Calculated properties

Al(hfac)(CH3) adsorbed on Al-terminated θ-CuAl2(001), hfac: hexafluoroacetylacetonate by rev-vdW-DF2 → longest C-F bond length within the adsorbate 1.37 Å
Zn(hfac) adsorbed on Rh(111), hfac: hexafluoroacetylacetonate by rev-vdW-DF2 → longest C-F bond length within the adsorbate 1.36 Å
IrO(hfac) on Ir(211), hfac: hexafluoroacetylacetonate by rev-vdW-DF2 → longest C-F bond length within the adsorbate 1.36 Å
RuO(hfac) on Ru(0001), hfac: hexafluoroacetylacetonate by rev-vdW-DF2 → longest C-F bond length within the adsorbate 1.38 Å